First-principles data

monoclinic GaCuLaSrO₅ [Cm] / r²SCAN / hole effective mass along a*: 0.28 m₀ / mh* along c: 0.72 m₀
triclinic C₁₀H₂₂Br₂N₄O₂ [P1̄] / r2SCAN+rVV10 / m* of holes at 27° from the normal to (100): 11 m₀ / hole effective mass at 11° from [101̄]: 24 m₀ / hole effective mass at 11° from the normal to the ac plane: 40 m₀
monoclinic Rh₅CsSe₈ [C2/m] / r²SCAN / hole effective mass at 2° from [101̄]: 0.51 m₀ / hole effective mass along b: 2.4 m₀ / hole eff. mass (24° from ab-plane normal): 4.6 m₀
orthorhombic Se [C222₁] / r2SCAN+rVV10 / mh* along c: 0.90 m₀ / hole effective mass along a: 0.94 m₀ / hole effective mass along b: 1.2 m₀; vs observed: Se (trigonal, P3121): hole mass = 1.4 m_e (density-of-states)
monoclinic CuCsPS₃ [P2₁/c] / r2SCAN+rVV10 / hole eff. mass (20° from ab-plane normal): 1.8 m₀ / hole effective mass along b: 6.9 m₀ / hole mass 20° off the a-axis: 7.2 m₀
trigonal YGdRb₂S₄ [P3̄m1] / r2SCAN+rVV10 / mh* (ab plane): 0.81 m₀ / mh* along c: 36 m₀
triclinic C₁₈H₁₅Cl₂N₃O₂ [P1̄] / r2SCAN+rVV10 / hole effective mass at 29° from [101̄]: 10 m₀ / hole effective mass at 2° from [101]: 17 m₀
rhombohedral Lu₂CBr₂ [R3̄m] / r2SCAN+rVV10 / mh* (ab plane): 1.1 m₀ / mh* along c: 17 m₀